DFT results

With r2SCAN+rVV10, we obtain for C11H10N2O2 (space group Cc) a valence-band hole effective mass at an angle of 12° to a of 8.0 m_0, a hole mass along the b-axis of 14 m_0 and a hole effective mass at 12° from the normal to the ab plane of 41 m_0.

With r2SCAN, we obtain for melilite-type ZnCa2Si2O7 a hole effective mass mh* in the (001) plane of 6.0 m_0 and a mh* (∥ c) of 2.1 m_0.

Calculations on C13H15ClN2O6 (space group P21) with r2SCAN+rVV10 yield a hole mass along the b-axis of 46 m_0.

With r2SCAN, we obtain for HoHSe (space group P-6m2) a hole effective mass mh* in the (001) plane of 0.17 m_0 and a mh* (∥ c) of 1.0 m_0.

With r2SCAN+rVV10, we obtain for C6H4Cl2N2NiO (space group P2/c) an a-axis hole mass mh,a of 0.54 m_0.

With r2SCAN+rVV10, we obtain for TlLi2NaBr6 (space group R3) a hole effective mass mh* in the (001) plane of 3.0 m_0 and a mh* (∥ c) of 4.2 m_0.

Calculations on InTl5Cl6 (space group C2/m) with r2SCAN+rVV10 yield a hole eff. mass (6° from [10−1]) of 0.51 m_0, a hole eff. mass (6° from [101]) of 0.61 m_0 and a hole mass along the b-axis of 0.82 m_0.

Calculations on EuBaLiO3 (space group Cmcm) with r2SCAN yield a mh* (∥ c) of 1.0 m_0, an a-axis hole mass mh,a of 2.4 m_0 and a hole mass along the b-axis of 37 m_0.

Calculations on Rb2NaAl2P3O12 (space group P21/c) with r2SCAN yield an a-axis hole mass mh,a of 2.3 m_0.

Calculations on C10H8Cl2CuN2 (space group P-1) with r2SCAN+rVV10 yield a hole eff. mass (5° from [111]) of 2.2 m_0 and a hole eff. mass (12° from [1−11]) of 5.9 m_0.

Calculations on TlF5 (space group Cm) with r2SCAN+rVV10 yield a hole mass along the b-axis of 5.0 m_0 and an effective hole mass along a direction tilted 14° from the normal to the b–c plane of 28 m_0.

Calculations on XeF2 (space group I4/mmm) with r2SCAN+rVV10 yield a hole effective mass mh* in the (001) plane of 2.7 m_0 and a mh* (∥ c) of 1.4 m_0.